Simulation summary

tetragonal BeZnS2 (space group No. 122) | r²SCAN, averaged at 300 K, over all directions | avg. mh* 0.79 m0
monoclinic NaRbTeO3 (space group No. 14) | r²SCAN+rVV10, without spin-orbit coupling, averaged at 300 K, over all directions | avg. mh* 2.40 m0
orthorhombic V5Ag8Na2Rb3Cs2O20 (space group No. 23) | r²SCAN+rVV10, without spin-orbit coupling, averaged at 300 K, over all directions | avg. mh* 2.13 m0
orthorhombic digallium trisulfide (space group No. 36) | r²SCAN+rVV10, without spin-orbit coupling, averaged at 300 K, over all directions | avg. mh* 1.80 m0